Computed values

Crystal  Symmetry  System  Theory  Remark  Result
L12 ScAl$_3$  -  Cr on the Sc site  PBEsol  not checked against measurements  formation energy change ΔE$_{form}$ for a -1.5% hydrostatic change in cell volume -76 meV; formation energy change ΔE$_{form}$ for a +1.5% hydrostatic change in cell volume 72 meV; change in defect formation energy at -2% biaxial strain in the (001) plane -185 meV; change in defect formation energy at +2% biaxial strain in the (001) plane 125 meV; change in defect formation energy at -1% strain under uniaxial stress along [100] -35 meV; change in defect formation energy at +1% strain under uniaxial stress along [100] 28 meV
Si  -  complex formed by a Co interstitial and Ga on a lattice site, ground-state structure at each charge state q  HSE06  -  change in defect formation energy at -1.5% volumetric strain under hydrostatic deformation, charge state 0 64 meV; change in defect formation energy at +1.5% volumetric strain under hydrostatic deformation, charge state 0 -62 meV; strain-induced change in formation energy of the defect in charge state 0, most favourable orientation, (001) biaxial strain of -2% 104 meV; strain-induced change in formation energy of the defect in charge state 0, most favourable orientation, (001) biaxial strain of +2% -106 meV; strain-induced shift in formation energy for the lowest-energy defect orientation, uniaxial stress along [110], -1% strain, q = 0 20 meV; strain-induced shift in formation energy for the lowest-energy defect orientation, uniaxial stress along [110], +1% strain, q = 0 -28 meV
MgO  -  Pd on the Mg site, ground-state structure at each charge state q  HSE06  the supercell may bias an open shell's anisotropy; not checked against measurements  change in charged-state formation energy at E$_F$ = VBM, q = -1, hydrostatic ΔV/V = -1.5% 165 meV; change in charged-state formation energy at E$_F$ = VBM, q = -1, hydrostatic ΔV/V = +1.5% -160 meV; E$_f$(ε) − E$_f$(0) for charge state q = -1 with E$_F$ at the VBM, biaxial strain ε = -2% in the (001) plane, most favorable orientation 75 meV; E$_f$(ε) − E$_f$(0) for charge state q = -1 with E$_F$ at the VBM, biaxial strain ε = +2% in the (001) plane, most favorable orientation -423 meV; formation enthalpy change of the defect in charge state -1 with uniaxial loading along [110] to -1% strain, preferred orientation, Fermi energy at the valence-band edge -5 meV; formation enthalpy change of the defect in charge state -1 with uniaxial loading along [110] to +1% strain, preferred orientation, Fermi energy at the valence-band edge -141 meV
cubic BAs  -  complex formed by a H interstitial and a missing B atom, ground-state structure at each charge state q  HSE06  not checked against measurements  change in defect formation energy at -1.5% volumetric strain under hydrostatic deformation, charge state 0 43 meV; change in defect formation energy at +1.5% volumetric strain under hydrostatic deformation, charge state 0 -50 meV; strain-induced change in formation energy of the defect in charge state 0, most favourable orientation, (001) biaxial strain of -2% 24 meV; strain-induced change in formation energy of the defect in charge state 0, most favourable orientation, (001) biaxial strain of +2% -148 meV; strain-induced shift in formation energy for the lowest-energy defect orientation, uniaxial stress along [110], -1% strain, q = 0 -12 meV; strain-induced shift in formation energy for the lowest-energy defect orientation, uniaxial stress along [110], +1% strain, q = 0 -56 meV
β-Si$_3$N$_4$  -  As on the Si site, ground-state structure at each charge state q  HSE06  not checked against measurements  change in charged-state formation energy at E$_F$ = VBM, q = -3, hydrostatic ΔV/V = -1.5% 210 meV; change in charged-state formation energy at E$_F$ = VBM, q = -3, hydrostatic ΔV/V = +1.5% -232 meV; change in defect formation energy at -2% biaxial strain in the (001) plane for charge state -3, with the Fermi level at the VBM 385 meV; change in defect formation energy at +2% biaxial strain in the (001) plane for charge state -3, with the Fermi level at the VBM -543 meV; formation enthalpy change of the defect in charge state -3 with uniaxial loading along [100] to -1% strain, preferred orientation, Fermi energy at the valence-band edge 10 meV; formation enthalpy change of the defect in charge state -3 with uniaxial loading along [100] to +1% strain, preferred orientation, Fermi energy at the valence-band edge -138 meV
zinc-blende SiGe  F-43m  Co on Si's site, an ordered alloy, in its lowest form at each charge  HSE06  not checked against measurements  change in charged-state formation energy at E$_F$ = VBM, q = -2, hydrostatic ΔV/V = -1.5% 19 meV; change in charged-state formation energy at E$_F$ = VBM, q = -2, hydrostatic ΔV/V = +1.5% -22 meV; E$_f$(ε) − E$_f$(0) for charge state q = -2 with E$_F$ at the VBM, biaxial strain ε = -2% in the (001) plane, most favorable orientation -186 meV; E$_f$(ε) − E$_f$(0) for charge state q = -2 with E$_F$ at the VBM, biaxial strain ε = +2% in the (001) plane, most favorable orientation -402 meV; formation enthalpy change of the defect in charge state -2 with uniaxial loading along [110] to -1% strain, preferred orientation, Fermi energy at the valence-band edge -136 meV; formation enthalpy change of the defect in charge state -2 with uniaxial loading along [110] to +1% strain, preferred orientation, Fermi energy at the valence-band edge -94 meV
Ta  Im-3m  Ir on Ta's site  PBEsol  this method missed its lab check  formation energy change ΔE$_{form}$ for a -1.5% hydrostatic change in cell volume -98 meV; formation energy change ΔE$_{form}$ for a +1.5% hydrostatic change in cell volume 97 meV; change in defect formation energy at -2% biaxial strain in the (110) plane -123 meV; change in defect formation energy at +2% biaxial strain in the (110) plane 123 meV; change in defect formation energy at -1% strain under uniaxial stress along [100] -17 meV; change in defect formation energy at +1% strain under uniaxial stress along [100] 18 meV
HfO$_2$  Pca2$_1$, #29  Al on the Hf site, ground-state structure at each charge state q  HSE06  not checked against measurements  change in charged-state formation energy at E$_F$ = VBM, q = -1, hydrostatic ΔV/V = -1.5% -53 meV; change in charged-state formation energy at E$_F$ = VBM, q = -1, hydrostatic ΔV/V = +1.5% 37 meV; change in defect formation energy at +2% biaxial strain in the (001) plane for charge state -1, with the Fermi level at the VBM -7 meV; strain-induced shift in formation energy for charge state q = -1 with E$_F$ at the valence band maximum, uniaxial stress along [100], ε = -1% -6 meV; strain-induced shift in formation energy for charge state q = -1 with E$_F$ at the valence band maximum, uniaxial stress along [100], ε = +1% -13 meV
GaN  -  N self-interstitial, ground-state structure at each charge state q  HSE06  not checked against measurements  change in defect formation energy at -1.5% volumetric strain under hydrostatic deformation, charge state 0 228 meV; change in defect formation energy at +1.5% volumetric strain under hydrostatic deformation, charge state 0 -221 meV; change in defect formation energy at -2% biaxial strain in the (001) plane for charge state 0 552 meV; change in defect formation energy at +2% biaxial strain in the (001) plane for charge state 0 -566 meV; strain-induced shift in formation energy for the lowest-energy defect orientation, uniaxial stress along [100], -1% strain, q = 0 31 meV; strain-induced shift in formation energy for the lowest-energy defect orientation, uniaxial stress along [100], +1% strain, q = 0 -136 meV
BN  F-43m  Mn on B's site, in its lowest form at each charge  HSE06  the spin is unsure; not checked against measurements  change in charged-state formation energy at E$_F$ = VBM, q = +1, hydrostatic ΔV/V = -1.5% 319 meV; change in charged-state formation energy at E$_F$ = VBM, q = +1, hydrostatic ΔV/V = +1.5% -310 meV; E$_f$(ε) − E$_f$(0) for charge state q = +1 with E$_F$ at the VBM, biaxial strain ε = -2% in the (001) plane, most favorable orientation 696 meV; E$_f$(ε) − E$_f$(0) for charge state q = +1 with E$_F$ at the VBM, biaxial strain ε = +2% in the (001) plane, most favorable orientation -502 meV; formation enthalpy change of the defect in charge state +1 with uniaxial loading along [110] to -1% strain, preferred orientation, Fermi energy at the valence-band edge 200 meV; formation enthalpy change of the defect in charge state +1 with uniaxial loading along [110] to +1% strain, preferred orientation, Fermi energy at the valence-band edge -127 meV
cubic In$_2$O$_3$  -  complex formed by the O self-interstitial and Ti on the In site, ground-state structure at each charge state q  HSE06  not checked against measurements  change in charged-state formation energy at E$_F$ = VBM, q = -1, hydrostatic ΔV/V = -1.5% 52 meV; change in charged-state formation energy at E$_F$ = VBM, q = -1, hydrostatic ΔV/V = +1.5% -59 meV; E$_f$(ε) − E$_f$(0) for charge state q = -1 with E$_F$ at the VBM, biaxial strain ε = -2% in the (001) plane, most favorable orientation 17 meV; E$_f$(ε) − E$_f$(0) for charge state q = -1 with E$_F$ at the VBM, biaxial strain ε = +2% in the (001) plane, most favorable orientation -158 meV; formation enthalpy change of the defect in charge state -1 with uniaxial loading along [110] to -1% strain, preferred orientation, Fermi energy at the valence-band edge -54 meV; formation enthalpy change of the defect in charge state -1 with uniaxial loading along [110] to +1% strain, preferred orientation, Fermi energy at the valence-band edge -70 meV
low quartz (SiO$_2$)  -  Pb on the Si site, ground-state structure at each charge state q  HSE06  a doubtful state; not checked against measurements  change in charged-state formation energy at E$_F$ = VBM, q = -2, hydrostatic ΔV/V = -1.5% 97 meV; change in charged-state formation energy at E$_F$ = VBM, q = -2, hydrostatic ΔV/V = +1.5% -98 meV; formation enthalpy change of the defect in charge state -2 with uniaxial loading along [100] to -1% strain, preferred orientation, Fermi energy at the valence-band edge 29 meV; formation enthalpy change of the defect in charge state -2 with uniaxial loading along [100] to +1% strain, preferred orientation, Fermi energy at the valence-band edge -148 meV